Calculated properties

Within PET-MAD-S 1.6 (machine-learned potential), RuRh₃ (space group I4/mmm) is found to have an elastic constant C44 of 197.2 GPa, a Poisson's ratio (Hill average) of 0.242, a longitudinal speed of sound in a polycrystal of 6.098 km/s, a transverse speed of sound in a polycrystal of 3.556 km/s and an elastic Debye temperature of 492.2 K. In the lab, Rh0.75Ru0.25 (alloy, Fm-3m) shows a Debye temperature of 396.9 K (calorimetric, from 1.4 to 4.2 K data, low-temperature specific heat).
ordered GaP₀.₂₅Sb₀.₇₅ (space group Cm) (-2.4% equibiaxial strain in (001)) was studied in r²SCAN (remark: without LO-TO splitting), where its highest zone-center phonon equals 334 cm⁻¹.
Nb4CuGa (space group I422) was studied in HISS, where its density of states within about 0.2 eV of the Fermi level equals 0.535 states/eV per atom.
Within GGA-PBEsol, Be2ZnCdTe4 (space group Pc) is found to have a bulk modulus of 52 GPa.